Simulation summary

Formula, Space group, Case, observed, Functional, Ionization energy [eV]
tetragonal Li2EuGeS4, No. 121, "(100) facet, 6.5 Å film", -, DFT-HSE06, 5.97
orthorhombic InGa2P2Sb, No. 44, "(010) facet, 4.1 Å film", -, r2SCAN+rVV10, 4.38
fluorite CaF2, -, "(311) facet, 21.2 Å film", "CaF2 (Fm-3m): ionisation energy 11.96 eV (printed as work function, counted from valence band top)", vdW-DF3-opt2, 7.58
rhombohedral RbTlI2, No. 166, "(10-10) facet, 8.7 Å film", -, optB88-vdW, 5.08
trigonal CaSnTeO6, No. 149, "(11-20) facet, 5.3 Å film", -, DFT-r2SCAN, 7.28
Cu2ZnSiSSe3, Cm, "(010) surface, 11.5 Å film", -, HSEsol, 6.08
orthorhombic BaCaCdAs2, No. 36, "(100) facet, 4.4 Å film", -, HISS, 3.01
tetragonal HfWO4, No. 109, "(110) facet, 9.6 Å film", -, DFT-PBEsol, 4.40
orthorhombic SiTe, No. 36, "isolated sheet, 1 layer", -, r2SCAN+D3(BJ), 4.61
ScSe2, -, "neutral Se vacancy defect (4-fold site) in a sheet, 36-atom cell", -, vdW-DF3-opt2, 6.06
tetragonal RbLi2F3, No. 139, "(100) facet, 9.6 Å film", -, optPBE-vdW, 7.01
K2CdSnS4, I-42m, "(001) surface, 10.1 Å film", -, DFT-HSE06, 6.25
triclinic Ba2Se3, No. 2, "(010) facet, 19.6 Å film", -, optB88-vdW, 3.66
tetragonal ScAsS, No. 129, "(100) facet, 10.9 Å film", -, HISS, 5.32
trigonal MgPb2S2Se, No. 164, "(10-10) facet, 14.0 Å film", -, HISS, 5.18
trigonal Ga2Al2NP3, No. 156, "(11-20) facet, 9.2 Å film", -, DFT-HSE06, 5.83